Computed values

According to DFT (PBE), Hg2S2Se2TeZn3 [No. 6] has an energy of mixing from Hg2Zn3S3Se2 and Hg2Zn3Te3Se2 in the R3m structure of 12.87 meV/atom.